Simulation summary

Compound  Symmetry  Method  Remark  Formation energy per atom [eV/atom]
In3 P1 Sb2  Cm  DFT-HSE06  doubtful: it includes the strain energy of another functional's geometry  0.01
InCuTiCl6  P312  DFT-r2SCAN  -  -1.33
ordered In0.5Ga0.5Al2NP2  Cm  DFT (LDA)  doubtful: it includes the strain energy of another functional's geometry  -0.63
In3 Pd2 Pt1 Ta3  P-62m  DFT-PBEsol  -  -0.14
Ag3 Co2 Hf3  P-62m  DFT-r2SCAN  -  -0.16
C7H3F2N  P2_1/m  PBEsol+D3(BJ)  -  -0.20
Ga2 Ge1 Mg1 O6  R3  SevenNet-0 (machine-learned potential)  -  -1.99
Ga3 In4 P6 Sb1  R3m  BLYP  doubtful: it includes the strain energy of another functional's geometry  -0.26